First-principles data

scalar-relativistic r2SCAN predicts that an isolated neutral H–Pt atom pair (lowest-energy spin-unrestricted solution found) has a S² expectation value at an internuclear distance of 0.7 Å of 0.75, a S² expectation value at an internuclear distance of 0.8 Å of 0.75, a S² expectation value at an internuclear distance of 0.9 Å of 0.75, a S² expectation value at an internuclear distance of 1 Å of 0.75, a S² expectation value at an internuclear distance of 1.1 Å of 0.75 and a S² expectation value at an internuclear distance of 1.2 Å of 0.75.
CCSD(T)//ωB97X-D3(BJ) predicts that the gas-phase dissociative ionization e⁻ + SiI(NMe2) → Si(NMe2) + I⁺ + 2 e⁻ (remark: not checked against measurements) has a 0 K thermochemical threshold energy of 13.20 eV.
r2SCAN meta-GGA predicts that a Ga atom (bonded to 4 O; 3.93 Å from the defect) at an O vacancy (charge +2; the missing O was bonded to 4 In; nearest metals In at 2.1 Å, In at 2.2 Å, In at 2.6 Å, In at 2.9 Å and In at 3.5 Å) in amorphous In-Ga-Zn oxide (In:Ga:Zn = 2:1:1) (remark: not checked against measurements; a learned potential made the glass; without the cell's charged background, about 0.2 eV higher per unit of positive charge; with the core hole its sign may differ) has a Ga 1s binding energy shift in the initial-state approximation, relative to the Ga mean in the pristine film of 0.44 eV and a Ga 1s BE shift (initial state only, same atom, defective minus pristine) of 0.10 eV.
B2GP-PLYP-D3(BJ)//ωB97X-D3(BJ) gives the gas-phase dissociative electron attachment e⁻ + B(vinyl)3 → B(vinyl)2 + C2H3⁻ (remark: not checked against measurements; spin-contaminated) a 0 K thermochemical threshold energy of 4.05 eV.
ωB97M-V/SMD//B3LYP-D4 predicts that B(OH)2–NHSiH3 + H3O⁺(aq) (B–N acid hydrolysis, SiBN cluster model) (3 additional explicit H₂O, etchant at 1 mol L⁻¹, associative reaction path) (remark: this method missed its lab check) has a Δ‡G at 25 °C (greatest increase from the reactants or any preceding local minimum) of 48.4 kJ/mol, a log10(k_Eyring/s⁻¹) per bond at 25 °C with 1 mol/L etchant of 4.3 and a log10 of the dilute-limit bimolecular TST rate constant per bond in M⁻¹ s⁻¹ at 25 °C of 4.3.
r2SCAN meta-GGA gives InP (indium monophosphide) in F-43m (stretched along [111] with all other stress components relaxed to a constant 8 GPa hydrostatic pressure, stress and strain in excess of their hydrostatic values) a strain enthalpy at 15% tensile strain of 195.7 meV per atom, a strain enthalpy at 17.5% tensile strain of 261.0 meV per atom, a strain enthalpy at 20% tensile strain of 331.9 meV per atom, a strain enthalpy at 22.5% tensile strain of 406.0 meV per atom, a strain enthalpy at 23.8% tensile strain of 443.4 meV per atom and a strain enthalpy at 25% tensile strain of 480.9 meV per atom.
RPBE on rescaled r2SCAN geometries predicts that the oxygen interstitial (O_i) in Ni3Si (trinickel silicide) in Pm-3m (p(H2O) = p(H2) = 1 bar, assuming no compound formation) (remark: not checked against measurements) has a log₁₀ c_eq (dissolved O atoms per host atom, T = 100 °C) of -49.1, a log₁₀ c_eq (dissolved O atoms per host atom, T = 400 °C) of -28.2 and a log₁₀ c_eq (dissolved O atoms per host atom, T = 800 °C) of -18.3.
HSE06 hybrid DFT gives a silicon monovacancy near the interface of Si3N4 with the (001) face of silicon (9.3 Å on the Si side of interface 2, site bonded to 4 Si atoms) (remark: one site in one model; a nearby site is lower; a lower state of another sort isn't counted; this method missed its lab check) an unrelaxed charge transition level (+1 → 0, initial-state geometry) with respect to the valence band top of Si of 0.36 eV, an energy gained by relaxing the defect in charge state 0 from the geometry of charge state +1 of 0.23 eV and a mass-weighted atomic displacement on charge capture or emission, ΔQ (+1/0) of 6.5 amu^½ Å.
r2SCAN-D4//PBE0-D3(BJ) gives the gas-phase reaction GeCl3(acac) → GeCl2(acac) + Cl (acac: acetylacetonato) a BDE_298 of 327.3 kJ/mol.
HSE06-D3(BJ)//r2SCAN+rVV10 gives the reaction Mn* + 2 Cl* + Hhfac(g) → Mn vacancy + MnCl(hfac)(g) + HCl(g) at a top Mn atom (originally bonded to 5 Cl) on MnCl2(10-14) (1.58 nm² cell) (remark: r2SCAN+rVV10 missed its lab check on which materials etch) an energy of the overall reaction per atom removed of 2.86 eV.
CCSD(T)//ωB97X-D3(BJ) predicts that the electron-induced dipolar dissociation of gaseous CuCl(OH2) into Cl⁻ and Cu(OH2)⁺ (remark: not checked against measurements) has a 0 K thermochemical threshold energy of 7.44 eV.
optB88-vdW//rev-vdW-DF2 predicts that SiF2I(ads) → SiF2(ads) + I(ads) on Si-terminated IrSi(011) (axes b < a < c) (remark: not checked against measurements) has a reaction energy for separately adsorbed reactants and products of -0.51 eV.